First-principles data

Task: estimate the r²SCAN+rVV10 result for Hf<sub>0.5</sub>Zr<sub>0.5</sub>O<sub>2</sub> (Pca2₁) (clamped to the polar phase's (011) plane at +3% biaxial strain, in its own lowest orientation, one quasi-random Hf16Zr16O64 cell).
Answer: unit-cell volume per cation site 34.77 Å^3 and average in-plane stress (positive = tensile, negative = compressive) 9.6 GPa

Q: What does r²SCAN+rVV10 give for Zn/Hf co-substituted wurtzite Al<sub>0.67</sub>Sc<sub>0.33</sub>N with cation-site fractions of 8.33% Zn and 8.33% Hf (stress-free, one quasi-random Al24Sc16Hf4Zn4N48 cell, lowest unconstrained path found for polarization reversal in 48 formula units)?
A: The volume per cation at the transition state is 23.07 Å^3, the axial ratio c/a of the saddle-point configuration is 1.293 and the calculated band-gap energy (at the transition state) is 1.53 eV.

Q: What does r²SCAN+rVV10 give for polar Pca2₁ ZrO<sub>2</sub> containing Ba on 6.25% of cation sites together with compensating O-site vacancies on 3.12% of O sites ((001) film at 0% biaxial strain, one quasi-random Zr30Ba2O62 cell, lowest unconstrained path found for polarization reversal in 32 formula units)?
A: The volume per cation at the transition state is 34.42 Å^3 and the calculated band-gap energy (at the transition state) is 4.15 eV.

Task: estimate the r²SCAN+rVV10 result for non-polar orthorhombic (Pbcn) HfO2 with Al on 3.12% of the cation sites and P on 3.12% of the cation sites (stress-free, one quasi-random Hf30AlPO64 cell).
Answer: unit-cell volume per cation site 35.37 Å^3

Q: What does r²SCAN+rVV10 give for polar Pca2₁ HfO<sub>2</sub> containing Y on 12.5% of cation sites together with compensating O-site vacancies on 3.12% of O sites (clamped to the polar phase's (001) plane at +2% biaxial strain, in its own lowest orientation, one quasi-random Hf28Y4O62 cell)?
A: The unit-cell volume per cation site is 34.50 Å^3 and the average in-plane stress (positive = tensile, negative = compressive) is 5.1 GPa.

Task: estimate the r²SCAN+rVV10 result for Y-doped antipolar orthorhombic Pbca ZrO<sub>2</sub> with 12.5% Y on the cation sites and 3.12% charge-compensating O vacancies on the O sites (clamped to the polar phase's (001) plane at +2% biaxial strain, in its own lowest orientation, one quasi-random Zr28Y4O62 cell).
Answer: unit-cell volume per cation site 35.12 Å^3 and average in-plane stress (positive = tensile, negative = compressive) 6.0 GPa

Q: What does r²SCAN+rVV10 give for zb-Zn<sub>0.67</sub>Mg<sub>0.33</sub>O:Ge with Ge on 4.17% of cation sites and compensating cation vacancies on 4.17% (stress-free, one quasi-random Zn28Mg16Ge2O48 cell)?
A: The unit-cell volume per cation site is 23.55 Å^3.

Q: What does r²SCAN+rVV10 give for N-substituted o-HfO<sub>2</sub> (Pca2₁, polar) with N on 3.12% of anion sites and compensating vacancies on 1.56% of O sites (clamped to the polar phase's (001) plane at -2% biaxial strain, in its own lowest orientation, Hf32O61N2 cell)?
A: The unit-cell volume per cation site is 33.08 Å^3 and the average in-plane stress (positive = tensile, negative = compressive) is -1.5 GPa.

Task: estimate the r²SCAN+rVV10 result for polar orthorhombic (Pca21) HfO2 with Sn on 6.25% of the cation sites (clamped to the polar phase's (111) plane at 0% biaxial strain, in its own lowest orientation, one quasi-random Hf30Sn2O64 cell).
Answer: unit-cell volume per cation site 33.10 Å^3 and average in-plane stress (positive = tensile, negative = compressive) -0.2 GPa

Task: estimate the r²SCAN+rVV10 result for h-BN-like Zn<sub>0.67</sub>Mg<sub>0.33</sub>O with 4.17% Al and 2.08% compensating vacancies on the cation sublattice, constrained to be planar (stress-free, one quasi-random Zn29Mg16Al2O48 cell).
Answer: unit-cell volume per cation site 21.97 Å^3 and c-to-a ratio 1.258

Task: estimate the r²SCAN+rVV10 result for antipolar orthorhombic (Pbca) ZrO2 with Al on 3.12% of the cation sites and Cl on 1.56% of the anion sites (stress-free, one quasi-random Zr31AlO63Cl cell).
Answer: unit-cell volume per cation site 33.75 Å^3

Q: What does r²SCAN+rVV10 give for rock salt Zn0.67Mg0.33O with Hf on 4.17% of the cation sites and compensating vacancies on 4.17% of the cation sites (stress-free, one quasi-random Zn28Mg16Hf2O48 cell)?
A: The unit-cell volume per cation site is 19.22 Å^3.

Q: What does r²SCAN+rVV10 give for wurtzite Zn<sub>0.67</sub>Mg<sub>0.33</sub>O doped with Zr (4.17% of cation sites), charge-compensated by cation vacancies (4.17% of cation sites) (stress-free, one quasi-random Zn28Mg16Zr2O48 cell, lowest unconstrained path found for polarization reversal in 48 formula units)?
A: The volume per cation at the transition state is 22.87 Å^3, the axial ratio c/a of the saddle-point configuration is 1.350 and the calculated band-gap energy (at the transition state) is 2.28 eV.

Task: estimate the r²SCAN+rVV10 result for Ce-substituted Pca2₁ Hf<sub>0.5</sub>Zr<sub>0.5</sub>O<sub>2</sub>, 6.25% of cation sites ((001) film at +3% biaxial strain, one quasi-random Hf15Zr15Ce2O64 cell, uniform polarization reversal with oxygen crossing the cation planes, through Pbcm).
Answer: volume per cation at the transition state 34.06 Å^3 and calculated band-gap energy (at the transition state) 1.77 eV

Task: estimate the r²SCAN+rVV10 result for Mg/Si co-substituted wurtzite Al<sub>0.67</sub>Sc<sub>0.33</sub>N with cation-site fractions of 4.17% Mg and 4.17% Si (stress-free, one quasi-random Al28Sc16Si2Mg2N48 cell, lowest unconstrained path found for polarization reversal in 48 formula units).
Answer: volume per cation at the transition state 23.34 Å^3, axial ratio c/a of the saddle-point configuration 1.523 and calculated band-gap energy (at the transition state) 3.09 eV

Q: What does r²SCAN+rVV10 give for rock salt AlN with Mg on 12.5% of the cation sites and Ge on 12.5% of the cation sites (stress-free, one quasi-random Al36Mg6Ge6N48 cell)?
A: The unit-cell volume per cation site is 17.00 Å^3.